Computed values

(11-20) TiTaC2 surface (space group R-3m), 6.2 Å thick film by DFT-PBEsol => nearest-neighbor distance averaged over all atoms 2.077 angstrom, z_max − z_min of the slab's atomic positions 4.614 angstrom, shortest nearest-neighbor distance 2.042 angstrom
(100) Ti5C2N3 surface (space group C2/m), 13.4 Å thick film by DFT-PBEsol => nearest-neighbor distance averaged over all atoms 2.039 angstrom, z_max − z_min of the slab's atomic positions 12.74 angstrom, shortest nearest-neighbor distance 1.940 angstrom
(10-10) alpha-Hf surface, 8.3 Å thick film by DFT-PBE => nearest-neighbor distance averaged over all atoms 3.075 angstrom, z_max − z_min of the slab's atomic positions 6.237 angstrom, shortest nearest-neighbor distance 3.073 angstrom
(100) SrAgSeF surface (space group P4/nmm), 8.4 Å thick film by DFT-PBE => nearest-neighbor distance averaged over all atoms 2.529 angstrom, z_max − z_min of the slab's atomic positions 6.487 angstrom, shortest nearest-neighbor distance 2.359 angstrom
α-ZrSi (space group Pnma), (100) surface, 13.9 Å film by DFT-PBEsol => nearest-neighbor distance averaged over all atoms 2.568 angstrom, z_max − z_min of the slab's atomic positions 12.32 angstrom, shortest nearest-neighbor distance 2.427 angstrom
(110) B2 RuTi surface (space group Pm-3m), 4.3 Å thick film by DFT-r2SCAN => nearest-neighbor distance averaged over all atoms 2.516 angstrom, z_max − z_min of the slab's atomic positions 2.091 angstrom, shortest nearest-neighbor distance 2.516 angstrom
(100) WMo2Ni2 surface (space group C2/m), 15.9 Å thick film by DFT-PBE => nearest-neighbor distance averaged over all atoms 2.575 angstrom, z_max − z_min of the slab's atomic positions 14.49 angstrom, shortest nearest-neighbor distance 2.522 angstrom
In3GaN4 (space group Cm), (010) surface, 8.6 Å film by DFT-PBEsol => nearest-neighbor distance averaged over all atoms 2.013 angstrom, z_max − z_min of the slab's atomic positions 7.256 angstrom, shortest nearest-neighbor distance 1.855 angstrom